According to DFT-r2SCAN, orthorhombic CuUKS3 (space group Cmcm) (+1% uniaxial strain along [001]) has a density of states within about 0.4 eV of the Fermi energy of 0.315 states/eV per atom, an electron spin polarization in an energy window around EF of 99.98 % and a largest single-site spin moment (m_max) of 2.077 μ_B.
According to TASK, alpha-Ti3C2Si (+1.5% shear strain between [11-20] and [0001]) has a density of states within about 0.4 eV of the Fermi energy of 0.289 states/eV per atom.
According to DFT-PBEsol, orthorhombic NiCo10Fe (space group Pmm2) has a density of states within about 0.4 eV of the Fermi energy of 1.042 states/eV per atom, an electron spin polarization in an energy window around EF of -43.50 %, an isotropic shear modulus μ (Hill approximation) of 109.9 GPa, an isotropic Young's modulus in the Voigt–Reuss–Hill (VRH) scheme of 285.4 GPa, a largest single-site spin moment (m_max) of 2.436 μ_B and a Poisson's ratio (Voigt–Reuss–Hill average) of 0.299.
According to DFT-r2SCAN, MgZrCoIn (space group P4/nmm) has a density of states within about 0.4 eV of the Fermi energy of 0.305 states/eV per atom.
At the LAK level, hexagonal NbS2 (space group P63/mmc) (-3% uniaxial strain along [11-20]) shows a density of states within about 0.4 eV of the Fermi energy of 0.556 states/eV per atom.
At the r2SCAN+rVV10 level, monoclinic Al8Pt4IrCo (space group C2/m) (-1.6% biaxial strain in the (010) plane) shows a density of states within about 0.4 eV of the Fermi energy of 0.167 states/eV per atom.
At the DFT-HSE06 level, Ca5Ga2P4 (space group Cmce) (at 2 GPa) shows a density of states within about 0.4 eV of the Fermi energy of 0.085 states/eV per atom.
At the OFR2 level, rhombohedral Fe2Se3 (space group R-3) (spins ferromagnetic) shows a density of states within about 0.4 eV of the Fermi energy of 0.984 states/eV per atom, an electron spin polarization in an energy window around EF of -28.44 % and a largest single-site spin moment (m_max) of 1.718 μ_B.
At the TM level, trigonal Al3Sc9N2 (space group P-3m1) (at 8 GPa) (remark: doubtful: the average over energy may be far from the value at the Fermi level itself, and can even change the other way) shows a density of states within about 0.4 eV of the Fermi energy of 0.731 states/eV per atom.
According to DFT-r2SCAN, YSiGe (space group P-6m2) (P-6m2 order with 100% unlike pairs) has a density of states within about 0.4 eV of the Fermi energy of 0.508 states/eV per atom and an energy relative to the P6/mmm ordering of 6.389 meV per atom.
According to TPSS, MoGeO4 (space group P-421m) has a density of states within about 0.4 eV of the Fermi energy of 0.268 states/eV per atom, an electron spin polarization in an energy window around EF of 31.67 % and a largest single-site spin moment (m_max) of 1.700 μ_B.
At the rev-vdW-DF2 level, trigonal GeGa4STe6 (space group P-3m1) shows a density of states within about 0.4 eV of the Fermi energy of 0.461 states/eV per atom.
At the DFT-HSE06 level, tetragonal Al3RuNi (space group I4mm) shows a density of states within about 0.4 eV of the Fermi energy of 0.224 states/eV per atom.
At the DFT-PBEsol level, Hf4MoSi3 (space group I4/mcm) (-0.8% biaxial strain in the (110) plane) shows a density of states within about 0.4 eV of the Fermi energy of 0.545 states/eV per atom, a strain energy of 2.544 meV per atom and an average in-plane stress (tensile positive) of -3.025 GPa.
At the DFT-r2SCAN level, rhombohedral Pd3Pt5Co2Si5 (space group R3m) shows a density of states within about 0.4 eV of the Fermi energy of 0.488 states/eV per atom, an electron spin polarization in an energy window around EF of -14.18 % and a largest single-site spin moment (m_max) of 1.755 μ_B.
At the DFT-PBEsol level, orthorhombic Al3Ga3N5P (space group Pmm2) (-1% uniaxial strain along [010]) shows a density of states within about 0.4 eV of the Fermi energy of 0.057 states/eV per atom, a strain energy of 0.766 meV per atom and a uniaxial tensile stress (negative in compression) of -2.082 GPa.
According to DFT-r2SCAN, orthorhombic VNb3O8 (space group Pmmm) (-2.4% uniaxial strain along [100]) has a density of states within about 0.4 eV of the Fermi energy of 0.375 states/eV per atom, an electron spin polarization in an energy window around EF of 42.94 %, a largest single-site spin moment (m_max) of 1.939 μ_B, a strain energy of 5.123 meV per atom and a uniaxial tensile stress (negative in compression) of -5.508 GPa.
According to DFT-PBEsol, CsTlTcFCl5 (space group P42mc) has a density of states within about 0.4 eV of the Fermi energy of 0.870 states/eV per atom, a frequency of the highest optical mode at Γ in the computed cell of 535.8 cm-1 and an energy relative to the Imm2 ordering of -3.250 meV per atom.
At the DFT-r2SCAN level, Ti4CoIr8Al3 (space group P4/mmm) (at 8 GPa) shows a density of states within about 0.4 eV of the Fermi energy of 0.577 states/eV per atom, an electron spin polarization in an energy window around EF of -14.91 % and a largest single-site spin moment (m_max) of 2.211 μ_B.
At the DFT-PBEsol level, cubic Mn2MgO4 (space group Fd-3m) (on the lattice of MgNi2O4) shows a density of states within about 0.4 eV of the Fermi energy of 0.574 states/eV per atom, an electron spin polarization in an energy window around EF of -80.70 % and a largest single-site spin moment (m_max) of 1.922 μ_B.
According to BLYP, orthorhombic Y4BSeS2 (space group Cmmm) has a density of states within about 0.4 eV of the Fermi energy of 0.298 states/eV per atom.
At the DFT (LDA) level, Y4CuO7 (space group C2/m) shows a density of states within about 0.4 eV of the Fermi energy of 0.065 states/eV per atom.
According to DFT-HSE06, Sr4PdCuZn2 (space group P-6) (remark: doubtful) has a density of states within about 0.4 eV of the Fermi energy of 0.602 states/eV per atom.
At the DFT (LDA) level, Sr4WSnO8 (space group P4/mmm) (+3% uniaxial strain along [100]) shows a density of states within about 0.4 eV of the Fermi energy of 0.228 states/eV per atom.